| Crystal | Space group | Case | Functional | Remark | Result |
|---|---|---|---|---|---|
| SrSnF6 | R-3 | neutral F vacancy defect, periodic cell with 32 atoms | r2SCAN+rVV10 | - | theoretical width of the largest electronic gap close to EF 3.212 eV; theoretical E_gap (HOMO-LUMO) 1.305 eV |
| MgMoO4 | P4/nbm | - | r2SCAN meta-GGA | - | reciprocal of the direction-averaged inverse hole effective mass 2.537 mₑ |
| SrCaGe | P4/nmm | In substitutional on Ca, 1 out of 8 | DFT (PBEsol) | - | substitution energy 0.35 eV |
| Ba2AuN (11-20) | R-3m | 18.0-Å-thick slab | HSE12s+SOC | - | theoretical minimum direct energy gap 1.039 eV |
| La5Ir2O12 | C2/m | neutral La vacancy defect (site 3 of 3), periodic cell with 38 atoms | MS1 | - | DOS within ~0.4 eV of EF 0.436 states/eV per atom |
| Ag2SiS3 (100) | Cmc21 | 11.4-Å-thick slab | r2SCAN meta-GGA | - | ionisation energy 6.00 eV |
| ordered In0.375Ga0.625P0.875Sb0.125 | Pm | Ti substitutional on In (site 2 of 3), 1 out of 6 | r2SCAN meta-GGA | - | lattice constant a 6.891 angstrom; unit-cell edge length b 3.998 angstrom; lattice parameter c 13.47 angstrom; average distance from the dopant site to its 4 nearest neighbors 2.497 angstrom; relative change in mean atomic volume -1.775 % |
| Li2TiTeO6 | R3 | - | MACE-MPA-0 (machine-learned potential) | - | mean atomic volume 11.1 A^3/atom |
| CuSb | P21/m | - | HSEsol | - | theoretical Eg 0.00 eV |
| CaCuW2O8 | P-1 | neutral H at an interstitial site, 36-atom supercell, referenced to the pure elements | SOGGA | doubtful: it includes the strain energy of another functional's geometry | E_form -0.94 eV |
| MnAuGa2 | Pmma | - | PBEsol+DMFT | - | largest screened d-shell local moment in the paramagnetic phase 2.397 μ_B; largest unscreened (instantaneous) d-shell local moment 2.891 μ_B |
| Ba3Cu6SiGe2 | C2/m | - | r2SCAN meta-GGA | - | mean atomic volume 21.8 A^3/atom |